Calculated properties

With DD-r2SCAN, we obtain for a F–Zr defect pair (FO–ZrSc) in cubic scandium oxide (in its lowest form at each charge) (remark: the supercell may bias an open shell's anisotropy; not checked against measurements) a lowest principal elastic dipole moment at charge -1 and E<sub>F</sub> = E<sub>v</sub> (positive sign: defect expands the lattice) of 10.1 eV, an intermediate principal value of the elastic dipole tensor (positive = expansive) for charge state -1, Fermi level at the VBM of 11.0 eV and a largest principal value of the elastic dipole tensor in charge state -1 with the Fermi level at the VBM (positive for lattice expansion) of 13.2 eV.
Calculations on a Sc dopant on a Sn site (ScSn) in rutile tin dioxide (P4<sub>2</sub>/mnm) (in its lowest form at each charge) with HSEsol (remark: the supercell may bias an open shell's anisotropy; not checked against measurements) yield a lowest principal elastic dipole moment at charge +1 and E<sub>F</sub> = E<sub>v</sub> (positive sign: defect expands the lattice) of -2.5 eV, an intermediate principal value of the elastic dipole tensor (positive = expansive) for charge state +1, Fermi level at the VBM of 5.9 eV and a largest principal value of the elastic dipole tensor in charge state +1 with the Fermi level at the VBM (positive for lattice expansion) of 12.7 eV.
With DD-r2SCAN, we obtain for Sc on Hf's site next to Sc on Hf's site in HfO2 (Pca21) (in its lowest form at each charge) (remark: the pair may not be bound; not checked against measurements) a lowest principal elastic dipole moment at charge -2 and E<sub>F</sub> = E<sub>v</sub> (positive sign: defect expands the lattice) of -0.7 eV, an intermediate principal value of the elastic dipole tensor (positive = expansive) for charge state -2, Fermi level at the VBM of 5.5 eV and a largest principal value of the elastic dipole tensor in charge state -2 with the Fermi level at the VBM (positive for lattice expansion) of 6.5 eV.
Calculations on In on Zn's site next to a vacancy of Se in zinc-blende ZnSe (F-43m) (in its lowest form at each charge) with HSE (remark: not checked against measurements) yield a lowest principal elastic dipole moment at charge -1 and E<sub>F</sub> = E<sub>v</sub> (positive sign: defect expands the lattice) of -8.4 eV, an intermediate principal value of the elastic dipole tensor (positive = expansive) for charge state -1, Fermi level at the VBM of -7.3 eV and a largest principal value of the elastic dipole tensor in charge state -1 with the Fermi level at the VBM (positive for lattice expansion) of -0.7 eV.
Calculations on a vacancy–vacancy defect pair (VZn–VZn) in zinc-blende ZnTe (in its lowest form at each charge) with HSE (remark: not checked against measurements) yield a lowest principal elastic dipole moment at charge -2 and E<sub>F</sub> = E<sub>v</sub> (positive sign: defect expands the lattice) of -10.2 eV, an intermediate principal value of the elastic dipole tensor (positive = expansive) for charge state -2, Fermi level at the VBM of -3.7 eV and a largest principal value of the elastic dipole tensor in charge state -2 with the Fermi level at the VBM (positive for lattice expansion) of -2.8 eV.
With DD-r2SCAN, we obtain for a C–Zn defect pair (CSi–ZnSi) in diamond cubic silicon (in its lowest form at each charge) (remark: the spin is unsure) a minimum principal component of the elastic dipole tensor for q = 0 (positive = expansive) of -16.7 eV, a second-largest principal component of the elastic dipole tensor for charge state 0 (positive if the defect expands the lattice) of -16.7 eV and a P<sub>1</sub> in the 0 charge state (elastic dipole principal values ordered P<sub>1</sub> ≥ P<sub>2</sub> ≥ P<sub>3</sub>, positive for dilatation of the crystal) of -5.6 eV.
With HSE, we obtain for a Cd–Si defect pair (CdGa–SiGa) in wurtzite gallium nitride (P6<sub>3</sub>mc) (in its lowest form at each charge) (remark: not checked against measurements) a minimum principal component of the elastic dipole tensor for q = 0 (positive = expansive) of 2.4 eV, a second-largest principal component of the elastic dipole tensor for charge state 0 (positive if the defect expands the lattice) of 2.8 eV and a P<sub>1</sub> in the 0 charge state (elastic dipole principal values ordered P<sub>1</sub> ≥ P<sub>2</sub> ≥ P<sub>3</sub>, positive for dilatation of the crystal) of 4.9 eV.
Calculations on Al on Si's site next to B on Si's site in HfSiO4 (I41/amd) (in its lowest form at each charge) with HSE (remark: not checked against measurements) yield a minimum principal component of the elastic dipole tensor for q = 0 (positive = expansive) of -2.4 eV, a second-largest principal component of the elastic dipole tensor for charge state 0 (positive if the defect expands the lattice) of 9.8 eV and a P<sub>1</sub> in the 0 charge state (elastic dipole principal values ordered P<sub>1</sub> ≥ P<sub>2</sub> ≥ P<sub>3</sub>, positive for dilatation of the crystal) of 10.2 eV.